Simulation summary

formula, case, functional, remark, ¹⁷O quadrupole coupling constant (C_Q) [MHz], electric field gradient asymmetry parameter
low-density non-crystalline InGaZnO4 (mass density 5.53 g/cm³), "O atom (bonded to 1 In, 1 Ga and 1 Zn; 3.57 Å from the defect) at an O vacancy holding two H (charge 0; as two H on metals; the missing O was bonded to 2 In and 2 Zn; nearest metals In at 2.0 Å, Zn at 2.2 Å, In at 2.3 Å, Zn at 2.5 Å and Zn at 3.5 Å)", r²SCAN, such values missed their lab check; a learned potential made the glass, 4.10, 0.87